DFT results

1. Cu (Fm-3m), Al_Cu-N_i pair, 108-site cell, d<sub>pair</sub> = 1.85 Å, 4 host neighbors in common, CN(N–Cu) = 5: r²SCAN d<sub>min</sub>(N-Cu) 1.94 Å